Computed values

Cs6RbKCu4P4 in Cm | PET-OMAD-S (machine-learned potential) | lowest optical phonon frequency at Γ (imaginary shown as negative): 28.07 cm-1
Ag2Ga2SSe3 in P1, ordered, space group P1, 67% unlike pairs | DFT (r2SCAN) | energy relative to the C2 ordering: 0.012 meV/atom
scandium manganese chloride ScMnCl5 in C2/c, ↑↑ spin arrangement | DFT (r2SCAN) | highest spin magnetic moment among all atomic sites: 4.274 μ_B
LaZnNb2O7Cl in P4/mmm | PET-OMat-S (machine-learned potential) | B_0: 136 GPa
C5H5ClIN in P21/m | rVV10 (remark: doubtful) | m_e*: 2.18 m₀
V5CuOs4 intermetallic in P4/mmm | DFT (r2SCAN) | volume: 13.3 Å3/atom
Hf4MgN2O in P-6m2 | DFT (r2SCAN) | DOS within ~0.2 eV of E_F: 0.283 states/eV per atom
Sr3In2O4Te2 in R-3m | OFR2 | DOS within ~0.4 eV of E_F: 0.258 states/eV per atom
ZrW2HfC4 in C2/m | BLYP | DOS within ~0.2 eV of E_F: 0.311 states/eV per atom
silver titanium telluride Ag2TiTe3 in Cmc21 | SevenNet-0 (machine-learned potential) (remark: without LO-TO splitting) | highest phonon wavenumber at q = 0 (without LO–TO splitting): 231 cm-1
lead manganese fluoride PbMn2F6 in P-31m | LDA+U | highest spin magnetic moment among all atomic sites: 4.542 μ_B
Cs2K3AuO2Te in P-4m2 | DFT (LDA) | volume: 31.2 Å3/atom